Ta substituting for Hf in HfCrSi (space group Pnma) (1 in 8) was studied in r²SCAN, where its unit-cell edge length a equals 6.667 Å, its cell parameter along the b axis equals 3.413 Å, its lattice parameter c equals 7.813 Å, its average distance from the dopant site to its 5 nearest neighbors equals 2.649 Å and its volumetric strain based on volume per atom equals -1.097 %. Within LDA, PdFeYSi₂ (space group I4̄m2) (remark: doubtful: it includes the strain energy of another functional's geometry) is found to have an E_form of -0.86 eV per atom. ScK₂SbTe₄ (space group P2/m) was studied in HSE (remark: doubtful), where its mh* (harmonic average over directions) equals 0.629 mₑ. In₃Cu (110) (space group P2₁/m) (t_film = 3.5 Å) was studied in GGA-PBEsol, where its E_surf equals 0.71 J/m^2. CdMg₄Te₅ (112̄0) (space group R3m) (t_film = 6.8 Å) was studied in vdW-DF-C09, where its electron affinity (EA) equals 3.26 eV. Al₄Ba₄P₄ON (space group Cmmm) was studied in r2SCAN-L, where its theoretical energy band gap equals 0.00 eV. Within r²SCAN, BaScSi (space group P4/nmm) is found to have a near-Fermi-level density of states (DOS, window half-width ≈ 0.2 eV) of 0.952 states/eV per atom. Within TM, Ru₅W (101̄0) (space group P6̄2m) (t_film = 4.1 Å) is found to have a near-Fermi-level density of states (DOS, window half-width ≈ 0.2 eV) of 1.257 states/eV per atom. Within LDA, the point defect Ti_Cr (site 2 of 2) in Cr₃C₂ (chrome carbide) (space group Cmcm) (1-in-18 replacement) is found to have a near-Fermi-level density of states (DOS, window half-width ≈ 0.4 eV) of 0.760 states/eV per atom. Ga₃Ba₄Ge (space group Pmm2) was studied in vdW-DF3-opt2, where its near-Fermi-level density of states (DOS, window half-width ≈ 0.4 eV) equals 0.924 states/eV per atom. AlFe₃Ge (space group R3̄m) was studied in MACE-MPA-0 (machine-learned potential), where its E_form equals -0.16 eV per atom. SnRuSc₂ (space group P4/mmm) was studied in SCAN+rVV10 (remark: doubtful), where its near-Fermi-level density of states (DOS, window half-width ≈ 0.2 eV) equals 0.300 states/eV per atom. Within LDA, tetragonal hafnia (101) (t_film = 14.6 Å) is found to have an IP of 7.10 eV. PtZrSi (101̄0) (space group P6₃mc) (t_film = 14.6 Å) was studied in r²SCAN, where its mean NN distance equals 2.559 Å, its height difference between the highest and lowest nuclei in the film equals 13.24 Å and its closest atom–atom distance equals 2.379 Å. Within HSE, MgCa₂S₃ (space group Immm) is found to have a mean atomic volume of 21.3 Å^3/atom. The point defect Ge_Sb in RbSbF₃Br (space group P1̄) (1-in-6 replacement) was studied in TASK, where its M_tot per cell equals 1 μB and its largest atomic spin magnetic moment equals 0.398 μB. Within r²SCAN, Al₂C (space group P3̄m1) is found to have a unit-cell edge length a of 3.077 Å and a lattice parameter c of 4.483 Å. Within HSE, Al₂Zn₂La (space group I4/mmm) is found to have a near-Fermi-level density of states (DOS, window half-width ≈ 0.4 eV) of 0.244 states/eV per atom. Within r²SCAN, AgLaCs₂I₆ (101̄0) (space group P3̄m1) (t_film = 21.7 Å) (remark: doubtful: it includes the strain energy of another functional's geometry) is found to have an E_surf of 0.07 J/m^2. AlZnTi₂ (110) (space group P4/mmm) (t_film = 3.9 Å) was studied in r²SCAN, where its mean NN distance equals 2.647 Å, its height difference between the highest and lowest nuclei in the film equals 1.920 Å and its closest atom–atom distance equals 2.551 Å. Ni₃PdCo₄ (space group C2/m) was studied in r²SCAN, where its unit-cell edge length a equals 16.41 Å, its cell parameter along the b axis equals 2.522 Å and its lattice parameter c equals 4.374 Å. BiSrO₂Cl (010) (space group P2₁/m) (t_film = 6.3 Å) was studied in HSEsol (remark: doubtful: it includes the strain energy of another functional's geometry), where its E_surf equals 0.56 J/m^2. A neutral Ga-on-Hf antisite in Hf2Mn3Ga (space group R-3m) (24-atom cell, from the pure elements) was studied in r2SCAN-L (remark: doubtful: it includes the strain energy of another functional's geometry), where its defect formation enthalpy ΔHf equals 0.83 eV. Within r²SCAN, Ga₃InN₂As₂ (112̄0) (space group P3m1) (t_film = 5.4 Å) is found to have an electron affinity (EA) of 4.41 eV.